First-principles data

Task: estimate the DFT-PBEsol result for HgB2TiO6 [R-3] (-0.75% biaxial strain in the (0001) plane).
Answer: strain component in the direction normal to (0001) 1.083 %